DFT results

Task: estimate the DFT-r2SCAN result for In₄N₂PSb (P3m1, #156) (-1% equibiaxial strain in (0001)) (remark: doubtful).
Answer: energy relative to the unstrained cell 1.632 meV/atom

Task: estimate the DFT-HSE06 result for YIrInGa4 (P4/mmm) (remark: doubtful: it includes the strain energy of another functional's geometry).
Answer: energy of formation -0.63 eV/atom

Task: estimate the PET-OMAD-S (machine-learned potential) result for Na2ZnGeSeS3 (Cm) (remark: without LO-TO splitting).
Answer: top optical phonon 375 cm-1

Task: estimate the DFT-PBEsol result for TiIn₂CaO₆ (R3, #146) (remark: without LO-TO splitting).
Answer: top optical phonon 631 cm-1

Q: What does TM give for ScGaAlN3 (P3m1) (+0.75% biaxial strain in the (0001) plane)?
A: The calculated smallest direct gap is 2.139 eV.

Q: What does mBJ give for AgZnAsO4 (I-4) (-0.75% biaxial strain in the (001) plane)?
A: The calculated band gap is 2.89 eV.

Task: estimate the PET-OMat-S (machine-learned potential) result for Pb₂ZnMgAs₄ (I4̄, #82) (+1.2% strain applied along the [100] axis) (remark: without LO-TO splitting).
Answer: top optical phonon 281 cm-1

Q: What does DFT-PBEsol give for BiZrSc (P4/nmm, #129)?
A: The energy of formation is -0.56 eV/atom.

Q: What does PBEsol+DMFT give for WV₂HfN₄ (Pmm2, #25)?
A: The calculated band gap is 0.00 eV.

Task: estimate the DSH result for NiAs-type magnesium sulphide.
Answer: calculated band gap 5.04 eV

Q: What does HISS give for WAl (Pmma)?
A: The calculated band gap is 0.00 eV.

Q: What does HISS give for TiZrOSe (P6̄m2, #187)?
A: The calculated band gap is 0.00 eV.